At the r2SCAN+rVV10 level, an N atom (bonded to 2 C and Si) of intact adsorbed SiH(NMe2)3 on bare monoclinic ZrO2(-111) (coverage 0.75 per nm²) shows a N–C bond length of 1.44 Å, a N–Si bond length of 1.73 Å and a height above the topmost non-hydrogen atom of the adsorbate-free surface of 2.9 Å.
According to r2SCAN+rVV10, an N atom (bonded to 2 C and Si, and to W of the surface; one of 3 alike) of intact adsorbed SiH(NMe2)3 on clean W(110) surface (adsorption density 0.88 nm⁻²) (remark: at best metastable, as a reacted form is lower) has a N–C bond length of 1.48 Å, a N–Si bond length of 1.87 Å, a N(adsorbate)-W(surface) bond distance of 2.27 Å and a height above the topmost non-hydrogen atom of the adsorbate-free surface of 2.4 Å.
At the r2SCAN+rVV10 level, an N atom (bonded to 3 C and Al) of intact adsorbed AlH3(NMe3) on hydroxylated α-Al₂O₃(0001) (15.3 bridging OH/nm²) (adsorption density 0.73 nm⁻²) shows a N–C bond length of 1.47 Å, a N–Al bond length of 2.22 Å and a height above the topmost non-hydrogen atom of the adsorbate-free surface of 4.3 Å.
According to r2SCAN+rVV10, an N atom (bonded to 2 C and Si, and to Al of the surface) of intact adsorbed SiMe2(NMe2)2 on bare Al(111) (coverage 0.91 per nm²) has a N–C bond length of 1.49 Å, a N–Si bond length of 1.85 Å, a N(adsorbate)-Al(surface) bond distance of 2.18 Å and a height above the topmost non-hydrogen atom of the adsorbate-free surface of 2.9 Å.
At the r2SCAN+rVV10 level, an N atom (bonded to 2 C and Si, and to Si of the surface) of intact adsorbed SiH3(NMe2) on pristine (010) facet of Pnma NiSi (smallest lattice constant b) (adsorption density 0.89 nm⁻²) (remark: the thin slab distorts; the surface is metastable, as it has a lower form) shows a N–C bond length of 1.48 Å, a N–Si bond length of 1.87 Å, a N(adsorbate)-Si(surface) bond distance of 1.95 Å and a height above the topmost non-hydrogen atom of the adsorbate-free surface of 2.0 Å.
At the r2SCAN+rVV10 level, an N atom (bonded to 2 C and W, and to Mo of the surface) of intact adsorbed W(NtBu)2(NMe2)2 on clean Mo(110) surface (adsorption density 0.65 nm⁻²) (remark: partly dissociated, with a bond stretched by over 18%; at best metastable, as a reacted form is lower) shows a N–C bond length of 1.46 Å, a N–W bond length of 2.47 Å, a N(adsorbate)-Mo(surface) bond distance of 2.17 Å and a height above the topmost non-hydrogen atom of the adsorbate-free surface of 2.3 Å.
At the r2SCAN+rVV10 level, an N atom (in a molecule with no bond to the surface; bonded to 2 C and Si; accepting an H bond from O) of intact adsorbed SiH3(NEt2) on (101) surface of α-cristobalite SiO₂ with a single-silanol density of 4.9 nm⁻² (adsorption density 0.61 nm⁻²) shows a N–C bond length of 1.48 Å, a N–Si bond length of 1.75 Å, a d(H···A) of the H-bond accepted from O of 1.67 Å and a height above the topmost non-hydrogen atom of the adsorbate-free surface of 1.7 Å.